Simulation summary

## GaN(0001), with three F for every four top Ga atoms, reaction Ga* + F* + Sn(acac)2(g) → Ga(acac)* + SnF(acac)(g) at a top Ga atom (originally bonded to 3 N and 3 F), 1.40 nm² cell
HSE06-D3(BJ)//r2SCAN+rVV10 results
remark: not checked against measurements; the polar slab has an unscreened field
reaction energy of the ligand's uptake: -2.09 eV

## W (110), bare, inhibitor layer of diethyl disulfide (bound by Et2S2 → 2 C2H5S*), 1.48 nm² periodic slab, molecular surface concentration 0.7 nm⁻²
r2SCAN+rVV10 results
work function: 3.81 eV